| Crystal | System | Functional | Length of the shortest adsorbate-to-surface O-Cu bond [angstrom] |
|---|---|---|---|
| OCH3 adsorbed on bare Cu(111) | coverage 1.14 per nm², intact | RPBE | 2.07 |